TPSS predicts that Cd3SSeTe in #44 (using the Hg3SSeTe cell parameters) has a calculated electronic band gap of 0.66 eV. GGA-PBE predicts that WCa2N2 in #12 (+3% (100) biaxial strain) has a calculated electronic band gap of 0.00 eV. GGA-PBE gives InSb3Se2Te4 in #6 a calculated electronic band gap of 0.00 eV. PBEsol+SOC predicts that InAg in #123 (starting from the P4/mmm structure) has a calculated electronic band gap of 0.00 eV. HSE gives YbH2 in Pnma (+1% uniaxial strain along [100]) (remark: 4f levels left out) a calculated electronic band gap of 3.90 eV. GGA-PBEsol gives AlIn2Sb3 in #8 a calculated electronic band gap of 0.20 eV. LDA predicts that Pb3GeSe4 in #123 (remark: doubtful: the gap is so narrow that the bands may be crossed or inverted) has a calculated electronic band gap of 0.09 eV. HSE06@PBE gives Mg6S2Se3Te in #156 a calculated electronic band gap of 2.19 eV. PW91 gives SnCdCu2O4 in #164 (-0.75% (0001) biaxial strain) a calculated electronic band gap of 0.00 eV. GGA-PBE gives AlGa5N6 in #8 (+4.5% (100) biaxial strain) a calculated electronic band gap of 1.31 eV. HSE gives Y3LaO6 in #156 a calculated electronic band gap of 5.60 eV. RPBE predicts that PtNi3 in C2/m (no spin) has a calculated electronic band gap of 0.00 eV.